Calculated properties

compound	space group	system	method	result
double perovskite Sr$_{2}$MnTeO$_{6}$	P2$_{1}$/c	-	r2SCAN meta-GGA	volume 12.9 Å³ per atom
Ba$_{2}$CaCu$_{2}$HgO$_{6}$(103) surface	P4/mmm	-	r2SCAN meta-GGA	surface energy 0.86 J/m²
Li$_{4}$V$_{3}$OF$_{11}$	P1	-	r2SCAN+U	formation energy -3.12 eV per atom
In2S3	R-3c	temperature: 300, bands: hse06, carriers: holes, doping: 19	strained cells' stresses (r2SCAN)	longitudinal modulus, as AMSET was given it 120 GPa